PBEsol gives the band of the O-H stretch of hydrogen-bonded OH bonded to Ga (one mode per cell) at the reacting site after the step O-H* + Si(OEt)4 → O-Si(OEt)3* + EtOH on amorphous InGaZnO4 with 6.9 OH per nm² (1.2 nm² cell) (remark: such values missed their lab check in r2SCAN+rVV10; one small patch, and a learned potential made the glass; the product may have lower forms) a harmonic normal-mode frequency of 3388 cm-1.
r²SCAN+rVV10 predicts that the etch step (*NH)SiF(CH3)2 + HF(g) + H2O(g) → *NH2 + H2O(g) + SiF2(CH3)2(g) (HF breaking the last Si-N back bond, with H2O as the proton's relay) on α-cristobalite SiO₂(101) surface with 4.9 single silanols/nm² (1.63 nm² cell) (remark: not checked against measurements) has a coadsorption energy E_coads of both reactant molecules (negative = bound) of -1.41 eV, a ΔE_rxn with reactants and products at infinite separation of -0.59 eV, a reaction energy from separated reactants to adsorbed products of -1.56 eV and a desorption energy E_des of both gas-phase products of 0.96 eV.
r²SCAN+rVV10 predicts that an SnS-type monolayer of SnGeSeTe (Ge and Se above, Sn and Te below) (uniform polarization reversal at fixed lattice, at the transition state) (remark: not checked against measurements) has a Sn-Se distance for Sn with 5 neighbors of 2.64 Å, a shortest Sn-Te bond distance (Sn coordination number 5) of 3.12 Å, a distance from 5-coordinate Sn to its farthest Te neighbor of 3.21 Å, a Ge-Te distance for Ge with 5 neighbors of 2.70 Å, a shortest Ge-Se bond distance (Ge coordination number 5) of 2.81 Å and a distance from 5-coordinate Ge to its farthest Se neighbor of 3.57 Å.
HSE06 predicts that B at the Al position next to Y at the Al position in wurtzite aluminum nitride [P6₃mc, No. 186] (charge -1, spin 1/2, about Cs symmetry, nucleus: B with 3 N at 1.52 to 1.59 Å and 2 Al at 2.38 to 2.39 Å, part of the defect and with the most spin) (remark: in a test radical the isotropic part was over 25% off the all-electron value) has a smallest-magnitude principal value of the ¹¹B hyperfine tensor of 51.4 MHz, a boron-11 HFC principal value (second largest in magnitude) of 51.8 MHz, a largest-magnitude principal value of the ¹¹B hyperfine tensor of 144 MHz and a core polarisation term of the ¹¹B isotropic HFCC of -41.5 MHz.
r²SCAN on r²SCAN+rVV10 geometries gives a Br atom (bonded to 3 Mo of the surface) of adsorbed atomic Br on clean (110) surface of molybdenum (coverage 0.89 per nm²) a Br Bader charge (ground state) of -0.56 e, a Bader charge on core-ionised Br, counting the hole's positive charge of -0.07 e and an adsorbate Bader electron gain in the core-hole state (overstates charge transfer) of 0.51.
rev-vdW-DF2 gives adsorbed Si₂Cl₆ on Si-terminated Mo₃Si(110) carrying 5.2 pre-adsorbed I per nm² (1.35 nm² cell) a longest intra-adsorbate Cl-Si bond length of 2.06 Å and an intramolecular Si–Si bond length of the adsorbed species of 2.34 Å.
rev-vdW-DF2//r²SCAN+rVV10 gives the reaction H2O → OH* + H* (dissociative adsorption) on bare wurtzite ZnO(10-10) (1.34 nm² cell) (remark: not checked against measurements) an adsorption energy E_ads of the reactant (negative = exothermic) of -1.15 eV and a ΔE from reactants at infinite separation to product of -1.15 eV.
LAK with a full core hole on r²SCAN geometries gives an O atom (neighbours Ga at 1.81 Å (which has 4 O), Zn at 2.03 Å (4 O), In at 2.12 Å (6 O)) in amorphous In-Ga-Zn oxide (In:Ga:Zn = 1:4:1) (defect-free, quenched sample 6, 1 eV broadening, energy scale calibrated to ZnO's measured peak) (remark: not checked against measurements; a learned potential made the glass) a peak absorption cross section at the oxygen K edge (1st peak out of 2) of 1.10 Mb and an O K-edge absorption cross section at the 2nd of 2 peaks of 0.71 Mb.
r²SCAN+rVV10 predicts that the etch step CF4(g) → CF3 (on 3 Ta) + F (on 3 Ta) (CF4 breaking its C-F bond) on clean tantalum-terminated θ-TaN(0001) surface (0.89 nm² cell) (remark: its electronic state is in doubt; the surface is metastable, as it has a lower form) has a ZPE contribution to the adsorption energy of the unreacted adsorbed state of 0.01 eV and a zero-point correction to ΔEr, infinitely separated reactants to product of -0.07 eV.
PBEsol + Landauer transport predicts that interstitial O at the Σ5 (310)[001] symmetric tilt grain boundary in θ-CuAl2 (2.2 solute atoms per nm²) (remark: the same calculation in r2SCAN missed its lab check on pure metals' clean boundaries; may include another fault beside the boundary; may not be converged) has an added area-specific resistance vs. the undoped boundary of 0.287 fΩ m², a specific resistance (resistance × area) of 0.735 fΩ m², a mean electron reflection probability of 41.3 % and a Landauer conductance per unit area of 0.5617 ×10¹⁵ S/m².
RPBE ΔSCF on r²SCAN+rVV10 geometries predicts that an N atom (bonded to 2 C, and to 2 Ta of the surface) of intact adsorbed pyridine on clean (110) surface of tantalum (coverage 0.81 per nm²) (remark: not checked against measurements) has a core-level N 1s binding-energy shift (relative to N bonded to 2 C in gaseous pyridine, after adding the adsorbate-free surface's work function) of -1.17 eV.
binary-encounter-Bethe (BEB) theory on G0W0 levels//ωB97X-D3(BJ) predicts that gaseous GeCl(OEt) (name: chloro(ethoxo)germanium) (remark: this method missed its lab check) has a maximum total EI cross section of 14.5 Å².
DD-RSH-CAM predicts that Zr on Si's site in Si2CN4 [Aea2] (remark: this charge state isn't settled) has a d_min(Zr–N), q = -2 of 2.08 Å, a Δr(Zr) from the lattice site, q = -2 of 0.65 Å, a d_min(Zr–N), q = -3 of 2.05 Å and a Δr(Zr) from the lattice site, q = -3 of 0.50 Å.
optB88-vdW//rev-vdW-DF2 predicts that SiH₃Cl adsorbed on Si-terminated CoSi₂(111) with 3.4 EtCp groups per nm² adsorbed beforehand (1.49 nm² cell) (remark: the same calculation in rev-vdW-DF2 missed its lab check on clean surfaces; the layer has a lower arrangement that the search missed) has an adsorbate binding energy (negative = attractive) of -0.45 eV.
r²SCAN+rVV10 gives a C atom (bonded to 3 H and C; one of 12 alike) of intact adsorbed Hf(OtBu)4 on clean (111) surface of copper (coverage 0.67 per nm²) a d_C-H of 1.09 Å, a bond length d(C-C) of 1.53 Å and a vertical offset Δz from the highest non-H atom of the pre-adsorption surface of 4.6 Å.
r²SCAN+rVV10 predicts that a Pca2_1 ZrO₂ (101) slab in vacuum (8 cation layers) (polar axis c, with 1 × (O added as a peroxide) on each face per 37 Å² cell) (remark: not checked against measurements; it may have no barrier to the lower form; only metastable) has a mean bond distance from O to its 3 nearest-neighbor cations at the surface the polarization points away from of 2.15 Å, a mean Bader charge on O atoms coordinated to 3 cations on the negatively poled surface of -1.29 e, a mean bond length of peroxide O bound to 1 cation (at the polarization's negative face) of 2.00 Å, a mean Bader charge of peroxide O bound to 1 cation (at the polarization's negative face) of -0.57 e, a mean bond length of peroxide O bound to 2 cations (at the polarization's negative face) of 2.24 Å and a mean Bader charge of peroxide O bound to 2 cations (at the polarization's negative face) of -0.70 e.